rev-vdW-DF2 gives NH₂ on the (111) surface of iridium precovered with 3.9 NH species per nm² (in-plane cell area 1.03 nm²) (remark: this method missed its lab check on clean surfaces; the layer has a lower arrangement that the search missed; the search may have missed a lower arrangement of the layer) a formation energy referenced to gas-phase NH₃ and H₂ of -0.08 eV and an E_ads − E_ads(clean surface), positive if weaker of 0.42 eV.